First-principles data

compound & space group & method & remark & formation energy [eV atom⁻¹] \\
\hline
CuSnZn$_2$O$_4$ & No. 10 & PBEsol+D3(BJ) & doubtful: it includes the strain energy of another functional's geometry & -1.2 \\
MoMnNi6 & P-6m2 & HSE06 & doubtful: the cell isn't fully relaxed & 0.0 \\
ScZr2As & Cmcm & r2SCAN & - & -0.8 \\
Nb$_2$V$_3$Mo$_2$ & No. 166 & HSE06 & doubtful: this method may have relaxed the cell to another structure than the given one & 0.0 \\
Ta12Os3Ru & I4/mmm & PBEsol & - & -0.3 \\
ordered CaTe$_{0.8}$Se$_{0.2}$ & No. 12 & PBEsol & - & -1.7 \\
Mg$_2$ZnO$_3$ & No. 164 & LDA & doubtful: it includes the strain energy of another functional's geometry & -2.4 \\
C6H14AuN4O12 & P-1 & MACE-MPA-0 (machine-learned potential) & doubtful: it includes the strain energy of another functional's geometry & -0.9 \\